PBEsol at r2SCAN's lattice predicts that the C-Ge pair (C(O)–Ge(In)) in bixbyite In2O3 (space group Ia-3, no. 206) (charge +3, C1 symmetry, local vibrational mode: the highest of 4, mainly a stretch of O-C) (remark: its lab check passed, but had no case like this) has a mode frequency (harmonic) of 1380 cm-1.
HSE06 on r2SCAN+rVV10 geometries gives Hf0.5Zr0.5O2:Sn (Pca2₁, Sn on 6.25% of cation sites) ((001) film, in-plane biaxial strain +2%, a single quasi-random Hf15Zr15Sn2O64 configuration) (remark: not checked against measurements) a calculated E_gap (counting any defect levels) of 5.4 eV.
r2SCAN on r2SCAN+rVV10 geometries gives the reaction C=C + H2O → C(OH)-CH of one molecule with one C=C bond in a-C:H network whose H atomic fraction is 36% (represented by C96H54) (lowest of all such bonds tested) (remark: the same calculation in r2SCAN+rVV10 missed its lab check on reaction energies; the glass is a bond-switching model) a reaction energy ΔE referenced to the isolated molecule and the bare glass, negative if favorable of -0.70 eV.
HISS + transition-state theory with a kT/h prefactor gives a V_O defect in the vicinity of the interface between HfO2/SiO2 and Si0.75Ge0.25(001) coherently strained to Si (1.2 Å into the amorphous SiO2 from interface 1, the upper (001) face of Si0.75Ge0.25 against SiO2, total charge +1, reaction: among the atoms of Si-H-Si, a step that breaks Si-H and forms O-H) (remark: one path at one site in one model; a more direct path may be much lower; the products have a lower arrangement; not checked against measurements) a log10(k_reverse [s⁻¹]) at 125 °C, incl. ZPE of -1.3 and a log10(k_reverse [s⁻¹]) at 400 °C, incl. ZPE of 4.7.